Simulation summary

compound & space group & system & functional & remark & result & measured \\
\hline
Cd6S2Se3Te & #156 & neutral Se_i, supercell of 48 atoms & HISS & - & calculated widest gap near the Fermi level 1.032 eV; calculated gap between filled and empty levels 1.032 eV & - \\
ordered Hf0.5Zr0.5S1.25Se0.75 & #6 & neutral S_Se (site 3 of 3), supercell of 24 atoms & HSE06+D3(BJ) & - & calculated widest gap near the Fermi level 1.209 eV; calculated gap between filled and empty levels 1.209 eV & - \\
trigonal NbLiO3 & - & Cu_Li, sublattice concentration 1/8 & r2SCAN & - & calculated widest gap near the Fermi level 1.623 eV; calculated gap between filled and empty levels 1.623 eV & undoped NbLiO3 (R3c): optical gap 3.72 eV (single crystal, nominally pure, congruent composition (Li-deficient), optical transmission edge) \\
wurtzite-stannite SnZnCu2S4 & - & Ag_Zn, sublattice concentration 1/4 & r2SCAN+D3(BJ)+SOC & - & calculated widest gap near the Fermi level 0.446 eV; calculated gap between filled and empty levels 0.000 eV & - \\
InRhF6 & C2/m & - & HSE06+D3(BJ) & - & calculated widest gap near the Fermi level 3.992 eV; calculated gap between filled and empty levels 3.992 eV & - \\
ordered Cd0.5Hg0.5S0.75Se0.25 & #6 & - & r2SCANh+SOC & - & calculated widest gap near the Fermi level 0.898 eV; calculated gap between filled and empty levels 0.898 eV & - \\
SiBiTe3 & - & Sn substituting for Bi in a sheet, 16.7% Sn & PBEsol+D3(BJ) & - & calculated widest gap near the Fermi level 0.813 eV; calculated gap between filled and empty levels 0.000 eV & - \\
RbKAg2Te2 & P-3m1 & Pb substituting for Ag, 1 in 8 & HSE06 & - & calculated widest gap near the Fermi level 0.500 eV; calculated gap between filled and empty levels 0.500 eV; net spin moment of the cell 1 μB; largest spin moment on one atom 0.350 μB & - \\
BiSrAsO5 & #2 & neutral V_As, supercell of 32 atoms & PBE0 & - & calculated widest gap near the Fermi level 3.214 eV; calculated gap between filled and empty levels 3.214 eV; net spin moment of the cell 1 μB; largest spin moment on one atom 0.331 μB & - \\
barium nickel oxide BaNiO3 & #186 & Ga_Ni, sublattice concentration 1/6 & PBEsol & - & calculated widest gap near the Fermi level 1.252 eV; calculated gap between filled and empty levels 0.000 eV & - \\
CuZn2P2O8 & P-1 & - & DD-r2SCANH & doubtful & calculated widest gap near the Fermi level 5.633 eV & - \\
ordered In0.2Ga0.4Al0.4P & #119 & neutral Cu_i, supercell of 30 atoms & HSE06 & - & calculated widest gap near the Fermi level 1.784 eV; calculated gap between filled and empty levels 0.000 eV & - \\
Cr2Si2O7 & C2/m & - & r2SCAN & not the ground state & calculated widest gap near the Fermi level 2.179 eV; calculated gap between filled and empty levels 2.179 eV & - \\
lithium aluminum oxide LiAlO2 & #141 & neutral V_O, supercell of 40 atoms & HSE06 & - & calculated widest gap near the Fermi level 4.819 eV; calculated gap between filled and empty levels 4.819 eV & - \\
ordered TiCl1.5Br1.5 & #189 & neutral Cl_i, supercell of 24 atoms & HSE06+D3(BJ) & doubtful & calculated widest gap near the Fermi level 0.691 eV & - \\
Bi4CN35 & P1 & - & MS-PBEl & - & calculated widest gap near the Fermi level 1.288 eV; calculated gap between filled and empty levels 0.889 eV & - \\